Calculated properties

Crystal, System, Method, Remark, ¹⁷O quadrupolar coupling constant C_Q [MHz]
low-density a-InGaZnO4 (ρ = 5.53 g/cm³), "O atom (bonded to 2 In and 1 Ga; 3.27 Å from the defect) at an O vacancy holding one H (charge -1; as H on metal; the missing O was bonded to 1 In, 1 Ga and 2 Zn; nearest metals Ga at 1.9 Å, Zn at 2.0 Å, In at 2.2 Å, Zn at 2.7 Å and Ga at 3.5 Å)", LAK on r2SCAN geometries, "such values missed their lab check; a learned potential made the glass; it may ionize in a larger cell; metals trap two of the electrons, and in HSE06 such forms are almost never as stable as charge +1", 4.24